compound	symmetry	case	theory	density of states within about 0.4 eV of the Fermi level [states/eV per atom]
LiSr2Ge3	Pnnm	neutral Sr vacancy defect (11-fold site), 48-atom host supercell	r²SCAN	0.231